Calculated properties

| compound | space group | theory | remark | energy of mixing from Co2PtNi and Mn2PtNi in the Cmmm structure [meV/atom] |
|---|---|---|---|---|
| Mn-Co-Pt-Ni compound MnCoPtNi | Imma, #74 | DFT-PBEsol | doubtful | -41.47 |